First-principles data

We ran r2SCAN+rVV10//rev-vdW-DF2 on the reaction TiCpCl3(g) + 15 AlH(CH3)2(g) → Al3Ti(s) + AlCp(g) + 10 Al(CH3)3(g) + AlCl3(g) + 15/2 H2(g) (remark: this method missed its lab check, putting depositions too far uphill) and found that its electronic reaction energy is -6.28 eV, its reaction free energy with each gas at 1 bar (200 °C) is -6.62 eV, its reaction free energy with each gas at 1 bar (300 °C) is -6.74 eV and its reaction free energy with each gas at 1 bar (400 °C) is -6.86 eV.